r2SCAN meta-GGA gives the neutral V_{Cd} defect (site 2 of 6) in orthorhombic ordered CdS0.5Se0.5 (space group Pmm2) (32-atom supercell) a mean outward shift of the defect site's first shell of neighbours of -0.030 Å and a largest shift of a host atom of 0.087 Å.
DFT-LDA gives the (001) surface of CrB-type YSi (space group Cmcm) (22.8 Å film) a work function of 3.39 eV.
DFT-LDA predicts that AgTaSe3 (space group Cmcm) has a density of states within about 0.4 eV of the Fermi level of 0.126 states/eV per atom.
r2SCAN meta-GGA gives the (100) surface of Ba2CdP2 (space group Cmc21) (4.4 Å film) a surface energy of 0.60 J/m².
DFT (PBEsol) gives monoclinic ordered Cd0.75Zn0.25Te (space group Cm) a lattice constant a of 16.74 Å, a lattice constant b of 4.503 Å, a lattice constant c of 7.810 Å, a density of 5.816 g/cm³, a mean distance to the nearest neighbour of 2.723 Å and a β of the conventional cell of 117.7 °.
DFT-LDA predicts that the neutral V_{Ga} defect (site 1 of 2) in tetragonal NaAgGa2S4 (space group I-4) (32-atom supercell, referenced to the pure elements) (remark: doubtful: it includes the strain energy of another functional's geometry) has a formation energy of 5.65 eV.
DFT (PBEsol) gives a rhombohedral BaMg2Au(11-20) slab (space group R3m) (9.6 Å thick film) a work function of 3.01 eV.
optB88-vdW predicts that rhombohedral LaCuS2 (space group R-3m) has a theoretical band gap of 2.22 eV.